| Crystal | Symmetry | System | Functional | Result |
|---|---|---|---|---|
| SrFeSb2O6 | R3 | - | PBEsol | elastic constant C44 39.19 GPa; largest spin moment on one atom 3.645 μB; Poisson's ratio (Hill average) 0.332; longitudinal speed of sound in a polycrystal 4.086 km/s; transverse speed of sound in a polycrystal 2.050 km/s; elastic Debye temperature 280.8 K |
| VNi₇ | P6̄m2 | - | MEAM (force field) | elastic constant C44 75.96 GPa; Poisson's ratio (Hill average) 0.299; longitudinal speed of sound in a polycrystal 5.974 km/s; transverse speed of sound in a polycrystal 3.201 km/s; elastic Debye temperature 470.8 K |
| ZrTa₃C₃Si | R3m | - | MACE-MPA-0 (machine-learned potential) | elastic constant C44 71.91 GPa; Poisson's ratio (Hill average) 0.317; longitudinal speed of sound in a polycrystal 5.638 km/s; transverse speed of sound in a polycrystal 2.917 km/s; elastic Debye temperature 412.2 K |
| AgCa₂GaTe₄ | I4̄2m | - | SevenNet-0 (machine-learned potential) | elastic constant C44 6.10 GPa; Poisson's ratio (Hill average) 0.405; longitudinal speed of sound in a polycrystal 3.001 km/s; transverse speed of sound in a polycrystal 1.197 km/s; elastic Debye temperature 120.0 K |
| Mg2Hg2SSe3 | R3m | - | PET-OMat-S (machine-learned potential) | elastic constant C44 13.90 GPa; Poisson's ratio (Hill average) 0.344; longitudinal speed of sound in a polycrystal 3.490 km/s; transverse speed of sound in a polycrystal 1.704 km/s; elastic Debye temperature 187.9 K |
| Ca₇Bi₃O₂ | I4/mmm | same cell size and shape as Sr₇Bi₃O₂ | MACE-MPA-0 (machine-learned potential) | elastic constant C44 14.13 GPa; Poisson's ratio (Hill average) 0.213; longitudinal speed of sound in a polycrystal 3.220 km/s; transverse speed of sound in a polycrystal 1.944 km/s; elastic Debye temperature 203.8 K |
| MnNiS₂O₈ | P3̄m1 | - | r2SCAN | elastic constant C44 25.93 GPa; largest spin moment on one atom 4.561 μB; Poisson's ratio (Hill average) 0.338; longitudinal speed of sound in a polycrystal 6.524 km/s; transverse speed of sound in a polycrystal 3.225 km/s; elastic Debye temperature 477.6 K |
| Cs₂CdF₄ | I4/mmm | same cell size and shape as Cs₂MnF₄ | PBEsol | elastic constant C44 6.34 GPa; Poisson's ratio (Hill average) 0.378; longitudinal speed of sound in a polycrystal 3.752 km/s; transverse speed of sound in a polycrystal 1.663 km/s; elastic Debye temperature 208.5 K |